Calculated properties

Crystal	Symmetry	System	Theory	Remark	Result
Li2GaF5	P4/mmm	-	PET-MAD-S 1.6 (machine-learned potential)	without LO-TO splitting	highest optical phonon frequency at Γ 711 1/cm
β-Si3N4	-	+1% biaxial strain in the (0001) plane	GFN1-xTB (tight binding)	-	E(ε) − E(0) 2.890 meV atom⁻¹; avg. in-plane stress (+ = tension) 4.036 GPa